Calculated properties

Q: What does DFT (PBEsol) give for Li2InGaO4 (I-4) (P = 12 GPa) (remark: without LO-TO splitting)?
A: The highest phonon wavenumber at q = 0 (without LO–TO splitting) is 683 cm-1.

Q: What does r2SCAN meta-GGA give for Ru2Pt (P6_3/mmc)?
A: The volume is 14.1 Å³/atom.

Q: What does DFT (PBEsol) give for SrAg5Ga (I-4m2)?
A: The electrical resistivity at 300 K is 20.0 μΩ·cm.

Q: What does PET-MAD-S 1.6 (machine-learned potential) give for IrRh7 (Fm-3m)?
A: The K0 is 252 GPa.

Task: estimate the r²SCAN-L result for BaCaAu2P2 (P-3m1).
Answer: ΔHf -0.95 eV per atom

Task: estimate the DFT (PBEsol) result for HfNbMo2N4 (P2/m).
Answer: K0 334 GPa

Task: estimate the SG4 result for TaRh (P2_1/m) (remark: without LO-TO splitting).
Answer: highest phonon wavenumber at q = 0 (without LO–TO splitting) 214 cm-1

Task: estimate the SOGGA11 result for FeSi-type RuSi (uniaxial strain ε = -1% along [110]) (remark: without LO-TO splitting).
Answer: highest phonon wavenumber at q = 0 (without LO–TO splitting) 440 cm-1